DFT results

Formula & Symmetry & System & Functional & Remark & Result \\
\hline
ordered In$_{0.5}$Ga$_{0.5}$As(010) surface & #26 & slab thickness = 14.4 Å & HSE06 & - & mean distance to the nearest neighbour 2.515 Å; distance between the film's outermost nuclei 12.45 Å; shortest distance between two atoms 2.483 Å \\
Co$_5$Ge$_3$(10-11) surface & #193 & slab thickness = 3.7 Å & HSE06 & - & work function 4.50 eV \\
S$_3$SeTe$_2$Zn$_6$ & #1 & - & LDA & - & calculated widest gap near the Fermi level 0.669 eV; calculated gap between filled and empty levels 0.669 eV \\
AuBiTe & - & (001) film, about 10 Å thick (on the ordered crystal's own axes), with In for the outermost Bi & PBEsol & - & calculated band gap 0.00 eV \\
Cu2Ge3O8 & C2/m & (100) surface, 9.6 Å film & r2SCAN & not the ground state & ionization energy 6.27 eV \\
CdMg$_2$MnS$_2$Te$_2$ & #8 & - & HSE12s & - & largest spin moment on one atom 4.584 μB \\
InLiSe$_2$ & #166 & - & CHGNet 0.3.0 (machine-learned potential) & - & volume 22.0 Å³ per atom \\
MnRuP4 & P2/m & - & MACE-MPA-0 (machine-learned potential) & - & formation energy -0.54 eV per atom \\